{"compound": "one Ar atom on free-standing graphene with a divacancy rebuilt as three pentagons and three heptagons", "method": "r²SCAN+rVV10", "remark": "bonds of the sheet break open; the path crosses beside the opening", "ZPE corr. at the pass-through TS vs. free gas [eV]": 0.069}